DFT results

We ran optB88-vdW//rev-vdW-DF2 on the reaction SiClF* → SiF* + Cl* on Si/Ti-terminated C54-TiSi2(131) (axes a < b < c) (remark: the same calculation in rev-vdW-DF2 missed its lab check; no saddle was found on the path) and found that its ΔE_max of the proposed path vs. adsorbed reactant is 0.01 eV.
When the reaction AlHF* → AlF* + H* on Ir(111) is calculated with r²SCAN+rVV10//rev-vdW-DF2 (remark: the same calculation in rev-vdW-DF2 missed its lab check; a bond is so stretched that an adsorbate may be little more than its pieces; no saddle was found on the path), the ΔE_max of the proposed path vs. adsorbed reactant is 0.19 eV.
We ran optB88-vdW//rev-vdW-DF2 on SiH₂I₂(a) → SiH₂I(a) + I(a) on the Mo(111) facet (remark: the same calculation in rev-vdW-DF2 missed its lab check; it probably has a faster way to split; no saddle, as the path falls straight to the products; a reactant or product has no intact minimum; further bonds break past the saddle) and found that its ΔE_max of the proposed path vs. adsorbed reactant is 0.27 eV and its maximum energy along the proposed reaction path, relative to the gas-phase reactant is -1.06 eV.
When the dissociation of Al(CH₃CH(CH₂)CH₃)Cl* into Al(CH₃CH(CH₂)CH₃)* and Cl* on Al/Ni-terminated NiAl(110) is calculated with RPBE//rev-vdW-DF2 (remark: no saddle was found on the path), the ΔE_max of the proposed path vs. adsorbed reactant is 0.47 eV.